Computed values

AlRh (Pm3̄m), randomly placed Cl atoms on Rh sites, 12% of Rh sites, equivalent to 6.1 per 100 total lattice sites by PBEsol (remark: many defects may have changed form on relaxing) → density of states at the Fermi level 0.26 states/(eV atom)